Simulation summary

We ran DFT (r2SCAN) on YHf$_{2}$N$_{3}$ (yttrium hafnium nitride) in P-3m1, No. 164 (+2% uniaxial strain along [0001]) (remark: without LO-TO splitting) and found that its top zone-centre optical mode is 516 cm⁻¹.